DFT results

When an isolated sheet of ZrSiTe (uniaxial strain ε_xx = +3%, x ∥ shortest lattice vector) is calculated with DFT-r2SCAN, the work function is 4.89 eV.

When orthorhombic MnBAsO (No. 26) is calculated with DFT-PBEsol, the maximum local spin moment is 3.447 μB.

We ran DFT-PBEsol on trigonal Ru4CuNi (No. 156) and found that its theoretical energy gap is 0.00 eV.

When monoclinic ZrSnPt2S8 (No. 12) is calculated with DFT-r2SCAN, the reciprocal of the direction-averaged inverse hole effective mass is 0.851 m0.

We ran PET-MAD-S 1.6 (machine-learned potential) on tetragonal Hg2SnSiAs4 (No. 121) and found that its frequency of the lowest Γ-point optical mode (negative values denote imaginary frequencies) is 39.49 1/cm.

When rhombohedral Ba2AuO2Br (No. 166) is calculated with DFT-r2SCAN (remark: doubtful), the reciprocal of the direction-averaged inverse hole effective mass is 4.527 m0.

When CO2 phase III (uniaxial strain ∥ [100]: -1.2%) is calculated with r²SCAN-L, the CBM effective mass is 0.74 m0.

We ran HSE12s on rhombohedral ZrTiSnS6 (No. 146) (biaxial ε_∥ = -1%, (0001) plane) and found that its theoretical minimum direct band gap is 1.959 eV.

When trigonal SbAl3N2P2 (No. 156) is calculated with DFT-r2SCAN, the density of states within about 0.2 eV of the Fermi energy is 0.173 states/eV per atom.

We ran DFT-PBEsol on PbCdSe2 (Pmc21) and found that its frequency of the lowest Γ-point optical mode (negative values denote imaginary frequencies) is 10.85 1/cm, its absorption edge at α = 10 μm⁻¹ is 2.038 eV, its reflectance R at λ = 589 nm is 37.70 %, its real refractive index (589 nm) is 4.075, its imaginary part of the refractive index at 589 nm is 0.639 and its real refractive index (193 nm) is 1.402.

We ran r²SCAN+rVV10 on monoclinic Mn4P3 (No. 12) and found that its magnetic moment per atom is 1.60 Bohr magnetons per atom.

When MnFe (Cmmm) (+1.2% biaxial strain in the (010) plane) is calculated with HSE12s (remark: doubtful: the run may have ended in a false, metastable or unconverged electronic or spin state), the magnetic moment per atom is 2.69 Bohr magnetons per atom.

When tetragonal Sc5Co4Pb (No. 123) is calculated with DFT-HSE06 (remark: doubtful: it relaxed to a cell whose proportions differ from the given one's by over 8%), the theoretical energy gap is 0.00 eV.

We ran HSE03 on rhombohedral CdGaSbTe (No. 160) and found that its theoretical minimum direct band gap is 0.440 eV.

We ran DFT-PBEsol on tetragonal ordered GeS0.25Se0.75 (No. 123) (remark: without LO-TO splitting) and found that its highest Γ-point phonon frequency is 193 1/cm.

We ran rSCAN on monoclinic NiAl2 (No. 12) (biaxial ε_∥ = +0.75%, (100) plane) and found that its density of states within about 0.2 eV of the Fermi energy is 0.371 states/eV per atom.